First-principles data

TaMoS4 (No. 187), neutral Mo vacancy, simulation box of 24 atoms
functional: DFT (LDA)
density of electronic states g(E) within roughly 0.4 eV on either side of the Fermi level: 0.689 states/eV per atom

δ′-NbN, Zr replacing Nb, 1-in-18 replacement
functional: DFT-PBE
density of electronic states g(E) within roughly 0.4 eV on either side of the Fermi level: 0.241 states/eV per atom

Hf2Zr2CN3 (No. 166), neutral Zr vacancy, simulation box of 32 atoms
functional: DFT-PBEsol
density of electronic states g(E) within roughly 0.4 eV on either side of the Fermi level: 0.237 states/eV per atom

rocksalt HfN (No. 225)
functional: DFT-PBEsol
density of electronic states g(E) within roughly 0.4 eV on either side of the Fermi level: 0.291 states/eV per atom

TaMoS3Se (No. 156), Cl replacing S (site 1 of 3), 1-in-12 replacement
functional: rev-vdW-DF2
density of electronic states g(E) within roughly 0.4 eV on either side of the Fermi level: 0.255 states/eV per atom

LiNiAl2 (No. 225), neutral Ni vacancy, simulation box of 32 atoms
functional: AM05
density of electronic states g(E) within roughly 0.4 eV on either side of the Fermi level: 0.252 states/eV per atom

Ba2YCu3O8 (P4/mmm)
functional: DFT-r2SCAN
density of electronic states g(E) within roughly 0.4 eV on either side of the Fermi level: 0.443 states/eV per atom

BaGe3 (P63/mmc)
functional: DFT-r2SCAN
density of electronic states g(E) within roughly 0.4 eV on either side of the Fermi level: 0.281 states/eV per atom

HfNbAlC (No. 164)
functional: DFT-r2SCAN
density of electronic states g(E) within roughly 0.4 eV on either side of the Fermi level: 0.325 states/eV per atom

NiAl2O4 (No. 70), neutral Ni vacancy, simulation box of 28 atoms
functional: DFT-PBEsol
density of electronic states g(E) within roughly 0.4 eV on either side of the Fermi level: 0.285 states/eV per atom
spin polarisation near the Fermi level: -76.81 %
M_tot per cell: 8 Bohr magnetons
largest single-site spin moment (m_max): 1.722 Bohr magnetons

AlB2-type ZrB2 (P6/mmm), neutral B vacancy, 24-atom cell
functional: DFT-PBEsol
density of electronic states g(E) within roughly 0.4 eV on either side of the Fermi level: 0.266 states/eV per atom

Co3Pt2Cu3 (No. 115), Ag replacing Pt (next to 8 Co and 4 Cu), dopant: Ag, 25%
functional: DFT-PBEsol
density of electronic states g(E) within roughly 0.4 eV on either side of the Fermi level: 1.009 states/eV per atom
spin polarisation near the Fermi level: -64.90 %
M_tot per cell: 11.21 Bohr magnetons
largest single-site spin moment (m_max): 1.714 Bohr magnetons

Fe3CoB4 (No. 38), neutral C interstitial, simulation box of 24 atoms
functional: DFT-r2SCAN
remark: doubtful
density of electronic states g(E) within roughly 0.4 eV on either side of the Fermi level: 0.460 states/eV per atom
spin polarisation near the Fermi level: -10.63 %
M_tot per cell: 6.997 Bohr magnetons
largest single-site spin moment (m_max): 1.374 Bohr magnetons

ordered Ge0.5SiSn0.5C (No. 156), Ga replacing Ge, 1-in-4 replacement
functional: DFT (LDA)
density of electronic states g(E) within roughly 0.4 eV on either side of the Fermi level: 0.130 states/eV per atom

C15 ScAl2, neutral Al vacancy, simulation box of 24 atoms
functional: DFT-PBE
density of electronic states g(E) within roughly 0.4 eV on either side of the Fermi level: 0.699 states/eV per atom

Si2CGe (No. 6)
functional: GFN1-xTB (tight binding)
density of electronic states g(E) within roughly 0.4 eV on either side of the Fermi level: 0.112 states/eV per atom

MoSiC2 (No. 115)
functional: DFT-PBE
density of electronic states g(E) within roughly 0.4 eV on either side of the Fermi level: 0.659 states/eV per atom

ordered Hf0.5Zr0.5SeTe (No. 10)
functional: PBE+D3(BJ)
density of electronic states g(E) within roughly 0.4 eV on either side of the Fermi level: 0.243 states/eV per atom

ScAuGe (No. 186), In replacing Au, 1-in-12 replacement
functional: DFT-PBE
remark: doubtful
density of electronic states g(E) within roughly 0.4 eV on either side of the Fermi level: 0.359 states/eV per atom

LaNdH6 (No. 166), Ba replacing Nd, 1-in-4 replacement
functional: DFT-PBE
density of electronic states g(E) within roughly 0.4 eV on either side of the Fermi level: 0.229 states/eV per atom
spin polarisation near the Fermi level: 81.02 %
M_tot per cell: 9.068 Bohr magnetons
largest single-site spin moment (m_max): 2.890 Bohr magnetons

Sr2HfRuO6 (No. 87), Cl replacing O (6-fold site), dopant: Cl, 16.7%
functional: DFT-PBE
remark: doubtful: the average over energy may be far from the value at the Fermi level itself, and can even change the other way
density of electronic states g(E) within roughly 0.4 eV on either side of the Fermi level: 0.260 states/eV per atom
spin polarisation near the Fermi level: -55.28 %

Si5C3SnGe (Cm)
functional: GFN1-xTB (tight binding)
density of electronic states g(E) within roughly 0.4 eV on either side of the Fermi level: 0.175 states/eV per atom
arithmetic mean of the Voigt and Reuss shear moduli: 52.14 GPa
VRH Young's modulus: 135.4 GPa
maximum zone-centre phonon frequency ω_max of the modelled cell: 878.5 cm^-1
ν (Hill average): 0.298
polycrystalline P-wave velocity: 6.795 km/s

CoAl4 (R-3m)
functional: rSCAN
density of electronic states g(E) within roughly 0.4 eV on either side of the Fermi level: 0.447 states/eV per atom
spin polarisation near the Fermi level: -20.57 %
largest single-site spin moment (m_max): 1.044 Bohr magnetons

TaWMo2 (No. 10), Ti replacing W, dopant: Ti, 25%
functional: DFT-PBE
density of electronic states g(E) within roughly 0.4 eV on either side of the Fermi level: 0.587 states/eV per atom